compound & space group & system & functional & remark & result \\
\hline
diamond cubic Si & Fd$\bar{3}$m & gallium-boron pair (GaSi–BSi), charge -1, spin 1/2, about C3v symmetry, nucleus: Si with 4 Si at 2.36 to 2.37 Å, 5.77 Å from the atom with the most spin, mean of 3 alike & HSE & probably depends on the cell's size & local spin population from Voronoi analysis 0.010 electrons; l = 1 component of the spin population in the atom's PAW sphere 0.004 electrons \\
4H-SiC & - & hydrogen-aluminum pair ($\mathrm{H_{i}}$–$\mathrm{Al_{Si}}$), 4H polytype, charge -1, spin 1/2, on the quasi-cubic site of Si, about Cs symmetry, nucleus: Si with 4 C at 1.88 to 1.89 Å, 3.98 Å from the atom with the most spin & HSE & this charge is never the stable one & local spin population from Voronoi analysis 0.015 electrons; atomic s spin population ρ$_{s}$ (PAW sphere) 0.003 electrons; l = 1 component of the spin population in the atom's PAW sphere 0.008 electrons; d-orbital spin population in the atom's PAW sphere 0.001 electrons \\